r²SCAN predicts that Al$_{2}$B$_{2}$AsBi$_{3}$ in C2 has a theoretical electronic band gap of 0.2 eV.
HSE predicts that CaAl$_{2}$C$_{2}$ in P$\bar{3}$m1 has a theoretical electronic band gap of 1.6 eV.
HSE predicts that GeS$_{2}$ in Fdd2 (uniaxial ε_[010] = +1.6%, ε$_{⊥}$ = 0) has a theoretical electronic band gap of 3.6 eV. Experiment gives unstrained GeS2 (phase not stated) a band gap of 3.4 eV.
r²SCAN predicts that Sr$_{2}$Au$_{2}$NiO$_{2}$Se$_{2}$ in I4/mmm (at the lattice parameters of Sr$_{2}$Ag$_{2}$NiO$_{2}$Se$_{2}$) has a theoretical electronic band gap of 0.0 eV.
HSE gives B2 CoFe in Pm-3m (-3% biaxial strain in the (111) plane) a theoretical electronic band gap of 0.0 eV. Experiment gives unstrained CoFe (phase not stated) a band gap of 0 eV (metallic, no gap).
HISS gives Ga$_{5}$N$_{2}$As$_{2}$Sb in R3m a theoretical electronic band gap of 0.0 eV.
GGA-PBEsol gives LaAgMo2O8 in I-4 (at 5 GPa) a theoretical electronic band gap of 2.2 eV.
rev-vdW-DF2 gives RbSrCaO$_{6}$I in R3 (pressurized to 2.5 GPa) a theoretical electronic band gap of 1.7 eV.